formula; symmetry; theory; result
Rb4SnGeTe6; P1; r2SCAN+rVV10; "Ge 4s-band center vs. VBM (occupied states) -8.92 eV; germanium 4p occupation number per atom 2.5; tellurium 5s occupation number per atom 1.8; Te 5s-band center vs. VBM (occupied states) -9.97 eV; tellurium 5p occupation number per atom 4.7; Te 5p-band center vs. VBM (occupied states) -1.25 eV"
RbLuZnS3; Cmcm; r2SCAN+rVV10; "Zn 3d-band center vs. VBM (occupied states) -6.25 eV; sulfur 3p occupation number per atom 5.0; S 3p-band center vs. VBM (occupied states) -1.91 eV"
RbK3Np2Se6; C2/m; r2SCAN+rVV10; "Np 5f-band center vs. VBM (occupied states) -0.88 eV; selenium 4p occupation number per atom 4.7; Se 4p-band center vs. VBM (occupied states) -1.54 eV"
Rb2GeS3; C2/m; r2SCAN+rVV10; S 3p-band center vs. VBM (occupied states) -1.40 eV
Rb2HgTiS4; Fddd; r2SCAN+rVV10; S 3p-band center vs. VBM (occupied states) -1.93 eV
CsHfHTe2; P21/m; r2SCAN+rVV10; "Te 5s-band center vs. VBM (occupied states) -10.54 eV; tellurium 5p occupation number per atom 4.6; Te 5p-band center vs. VBM (occupied states) -1.96 eV"
Ag2MnSiSe4; Pmn21; r2SCAN+rVV10; Se 4p-band center vs. VBM (occupied states) -3.09 eV
KTlMgBr4; P21/m; r2SCAN+rVV10; Br 4p-band center vs. VBM (occupied states) -1.16 eV
CdSnCl4; P2/m; r2SCAN+rVV10; Cl 3p-band center vs. VBM (occupied states) -2.70 eV
Ba2SnTe4; P21/c; r2SCAN+rVV10; "Te 5s-band center vs. VBM (occupied states) -10.48 eV; tellurium 5p occupation number per atom 4.8; Te 5p-band center vs. VBM (occupied states) -1.85 eV"
Rb2LiPbI5; Cmc21; r2SCAN+rVV10; I 5p-band center vs. VBM (occupied states) -1.10 eV
BaYAuSeS2; Cmcm; r2SCAN+rVV10; "Se 4p-band center vs. VBM (occupied states) -2.72 eV; sulfur 3p occupation number per atom 5.0; S 3p-band center vs. VBM (occupied states) -2.57 eV"